First-principles data

With the Boltzmann equation for a metal (on r²SCAN's electron-phonon coupling, with PBEsol's spin-orbit correction), we obtain for Zr2WSi2 [P4/mbm] an electron mean free path λ at 300 K (r2SCAN, with any SOC correction) of 8.0 nm, a resistivity due to phonon scattering at 300 K, calculated with the r2SCAN functional and any correction for spin-orbit interaction of 57.73 μΩ-cm, a r2SCAN resistivity of a square wire of width 8 nm at 300 K, including any spin-orbit correction of 109.4 μΩ-cm, an electron Drude lifetime τ_D at T = 300 K from r2SCAN, with spin–orbit correction if any of 19.9 fs, a resistivity anisotropy ρ_max/ρ_min of 1.22 and a lowest principal resistivity ρ_min at 300 K (phonon scattering only) of 54.27 μΩ-cm.

Calculations on Zr2ZnAs [P21/m] with phonons alone in r²SCAN, at 300 K yield an electron mean free path λ at 300 K (r2SCAN, with any SOC correction) of 7.0 nm and a resistivity due to phonon scattering at 300 K, calculated with the r2SCAN functional and any correction for spin-orbit interaction of 27.06 μΩ-cm.

With the Boltzmann equation for a metal (on r²SCAN's electron-phonon coupling, with PBEsol's spin-orbit correction), we obtain for Ba2Rh2Sn [C2/c] an electron mean free path λ at 300 K (r2SCAN, with any SOC correction) of 2.8 nm, an electron-phonon resistivity ρ_e-ph at T = 300 K of 124.02 μΩ-cm, a r2SCAN resistivity of a square wire of width 8 nm at 300 K, including any spin-orbit correction of 125.9 μΩ-cm, an electron Drude lifetime τ_D at T = 300 K from r2SCAN, with spin–orbit correction if any of 6.6 fs, a r2SCAN electrical resistivity anisotropy ratio (max/min, including any SOC correction) of 3.04 and a lowest principal value of ρ_e-ph at 300 K from r2SCAN with any correction for spin-orbit interaction of 72.46 μΩ-cm.

Calculations on Sc4S3 [Cmmm] with phonons alone in r²SCAN, at 300 K yield an electron mean free path λ at 300 K (r2SCAN, with any SOC correction) of 5.1 nm and an electron-phonon resistivity ρ_e-ph at T = 300 K of 47.82 μΩ-cm.